formula, case, functional, remark, result
the gas-phase dissociative electron attachment e⁻ + Zr(OMe)4(OH2) → Zr(OMe)4⁻ + H2O, -, B2GP-PLYP-D3(BJ)//ωB97X-D3(BJ), not checked against measurements, thermodynamic threshold energy at 0 K 1.00 eV
low-density amorphous structure of InGaZnO4 at 4.75 grams per cubic centimetre, "Zn atom (bonded to 4 O; 3.67 Å from the defect) at interstitial H (charge -1; as a hydroxyl; nearest metals Zn at 2.5 Å, Zn at 2.5 Å, Zn at 3.2 Å, Ga at 3.6 Å and In at 3.6 Å)", LAK on r2SCAN geometries, "such values missed their lab check; a learned potential made the glass; metals trap two of the electrons, and in HSE06 such forms are almost never as stable as charge +1; the sign means little, as η is near 1", ⁶⁷Zn C_Q -25.8 MHz